Compound  System  Functional  Remark  Quadrupole coupling C_Q of ¹⁷O [MHz]  Field-gradient asymmetry η
a-InGaZnO4 model prepared by cooling at 3 K/ps  O atom (neighbours Ga at 1.82 Å (which has 4 O), Ga at 1.88 Å (4 O), In at 2.22 Å (6 O); 1.54 Å from the defect) at an O vacancy holding one H (charge +1; as H on metal; the missing O was bonded to 2 Ga and 1 Zn; nearest metals Ga at 1.8 Å, Ga at 2.0 Å, Zn at 2.7 Å, Zn at 2.9 Å and Zn at 3.2 Å)  HSE06 on r2SCAN geometries  such values missed their lab check; a learned potential made the glass  3.67  0.44